First-principles data

Fe3As (space group Pm-3m) was studied in LDA, where its magnetic moment equals 0.83 μB/atom. NbCo2 (space group P63/mmc) was studied in PBEsol, where its magnetic moment equals 0.23 μB/atom. A (001) slab of AuYSi (around 12 Å in thickness, indices relative to the ordered structure's axes, outermost Y exchanged for Gd) was studied in HSE06, where its magnetic moment equals 0.85 μB/atom. The (100) surface of BaCuCoF6 (space group C2) (11.2 Å film) was studied in PBEsol, where its magnetic moment equals 0.44 μB/atom. A (010) slab of PdMnTe4 (approximately 8 Å in thickness, {11-20}-oriented in the parent hexagonal frame, cadmium in place of the outermost manganese) was studied in r2SCAN, where its magnetic moment equals 0.24 μB/atom. Within HSE03, a (10-10) slab of Pt2CoO6 (around 13 Å in thickness, indices relative to the ordered structure's axes, outermost O exchanged for Se) is found to have a magnetic moment of 0.41 μB/atom. Within HSEsol, Cu2Rh5Mn (space group I4/mmm) is found to have a magnetic moment of 0.39 μB/atom. Within HSE12s, Al2Co3Cu (space group P4/mmm) (remark: doubtful: the cell isn't fully relaxed) is found to have a magnetic moment of 0.85 μB/atom. RuRb2Cl4Br2 (space group I4/mmm) was studied in AM05, where its magnetic moment equals 0.22 μB/atom. Within HSE06, a (10-10) slab of Ni5Pd (space group P-3m1) (4.4 Å thin film) (remark: doubtful: the cells may be in different spin or electronic states, so their differences needn't come from the stated change) is found to have a magnetic moment of 0.82 μB/atom. HfFeGe (space group I4/mmm) was studied in mBEEF, where its magnetic moment equals 0.60 μB/atom. CoY6Br10 (space group P-1) was studied in optB88-vdW, where its magnetic moment equals 0.05 μB/atom. PdCo2NiGe2 (space group P3m1) was studied in r2SCAN, where its magnetic moment equals 0.35 μB/atom. Within WC, a (110) slab of AlCo3 (space group Fm-3m) (7.9 Å thin film) is found to have a magnetic moment of 0.99 μB/atom. Within HSE06, CaCo2As2 (space group P4/nmm) is found to have a magnetic moment of 0.39 μB/atom. A (010) slab of AuFeLa3 (space group C2/m) (3.8 Å thin film) was studied in HSE06, where its magnetic moment equals 0.02 μB/atom. GaCeO3 (space group R-3c) was studied in PBEsol+SOC, where its magnetic moment equals 0.19 μB/atom. A (11-20) slab of ZnNi2Co (space group R-3m) (3.8 Å thin film) was studied in r2SCAN, where its magnetic moment equals 0.82 μB/atom. Within HSE06, a (110) slab of CoRhRu (space group I4mm) (9.3 Å thin film) (remark: doubtful: the cells may be in different spin or electronic states, so their differences needn't come from the stated change) is found to have a magnetic moment of 1.15 μB/atom. A (110) slab of AuURbTe3 (space group Cmcm) (12.5 Å thin film) was studied in PBEsol, where its magnetic moment equals 0.33 μB/atom. Hf3TiBr10I2 (space group Cm) was studied in HSE12s, where its magnetic moment equals 0.12 μB/atom. Within PBEsol, a (100) slab of RuNiLaBaO6 (space group I-4) (5.5 Å thin film) is found to have a magnetic moment of 0.30 μB/atom. CoIr2Ru2 (space group R3m) was studied in r2SCAN, where its magnetic moment equals 0.46 μB/atom. A (001) slab of TiRbSe2 (space group C2/c) (5.5 Å thin film) was studied in PBEsol, where its magnetic moment equals 0.25 μB/atom. Within mTASK, MoVUO6 (space group Cm) is found to have a magnetic moment of 0.56 μB/atom. Within PBEsol, α-Sr2VO4 (space group I4/mmm) is found to have a magnetic moment of 0.11 μB/atom. Within PBEsol, a (11-20) slab of HgMnTe2 (space group R-3m) (3.8 Å thin film) is found to have a magnetic moment of 1.25 μB/atom. SnVMo2S8 (space group Imm2) was studied in HSEsol, where its magnetic moment equals 0.09 μB/atom. Within r2SCAN, a (100) slab of Ni3Pt (space group I4/mmm) (5.4 Å thin film) is found to have a magnetic moment of 0.74 μB/atom. A (100) slab of MnKF3 (thickness ~9 Å, H replacing the outermost F atoms) was studied in HSE06, where its magnetic moment equals 1.00 μB/atom. Within HSE06, the (010) surface of FeIr3Zn2 (space group Cmmm) (6.3 Å film) is found to have a magnetic moment of 0.77 μB/atom. Within r2SCAN+rVV10, a free-standing 2D crystal of CoBr2 (space group P-3m1) (2-layer stack) is found to have a magnetic moment of 1.00 μB/atom.